Simulation summary

the reaction TaCl5* → TaCl4* + Cl* on N-terminated ε-TaN(10-11); rev-vdW-DF2 (remark: it probably has a faster way to split); Ta-Cl separation at the saddle point for the dissociating bond 2.54 Å; imaginary frequency of the transition state (magnitude, rigid slab) 17 cm^-1; q<sub>Bader</sub>(ads) at the TS -0.97 e; zero-point energy contribution to the forward activation barrier 0.00 eV
the reaction Ta(CH3)3Cl2* + H* → Ta(CH3)3Cl* + HCl* on Si-terminated TaSi2(10-12); rev-vdW-DF2; Ta-Cl separation at the saddle point for the dissociating bond 2.95 Å; transition-state Cl–H distance for the bond being formed 1.46 Å; imaginary frequency of the transition state (magnitude, rigid slab) 105 cm^-1; q<sub>Bader</sub>(ads) at the TS -0.74 e; zero-point energy contribution to the forward activation barrier -0.07 eV
reaction of Al(CH<sub>3</sub>CH(CH<sub>2</sub>)CH<sub>3</sub>)2* with TaCl<sub>5</sub>* to form Al(CH<sub>3</sub>CH(CH<sub>2</sub>)CH<sub>3</sub>)2Cl* and TaCl<sub>4</sub>* on Al-terminated Al<sub>3</sub>Ta(110); rev-vdW-DF2; Ta-Cl separation at the saddle point for the dissociating bond 3.09 Å; transition-state Al–Cl distance for the bond being formed 2.90 Å; imaginary frequency of the transition state (magnitude, rigid slab) 58 cm^-1; q<sub>Bader</sub>(ads) at the TS -2.18 e; zero-point energy contribution to the forward activation barrier 0.00 eV